## GaB3Sb2P2 in Cmm2
PBEsol results
ρ: 5.093 g/cm3
mean nearest-neighbor separation: 2.132 Å
lattice parameter a: 7.107 Å
b lattice parameter: 7.254 Å
unit-cell parameter c: 5.155 Å
average distance from P to its 4 nearest neighbors: 2.114 Å

## SnGe4Si4C3 in Cm
PBE results
ρ: 4.532 g/cm3
mean nearest-neighbor separation: 2.032 Å
lattice parameter a: 13.66 Å
b lattice parameter: 3.553 Å
unit-cell parameter c: 8.783 Å
lattice angle β of the conventional cell: 106.6 °